Calculated properties

indium gallium selenide (InGaSe₂) (R3m), at p = 2 GPa | HSE06 | calculated bandgap energy: 1.3 eV
magnesium zinc telluride (MgZnTe₂) (P-4m2), biaxially strained by +3% in the (001) plane, cell otherwise fixed | HSE06@PBE | calculated bandgap energy: 2.1 eV
intermetallic HfAl (Imma) | PBE | calculated bandgap energy: 0.0 eV
TaSSe (P-6m2) | HSE06 | calculated bandgap energy: 0.0 eV; vs expt.: TaSSe (phase not stated): band gap 0 eV (a metal, no gap)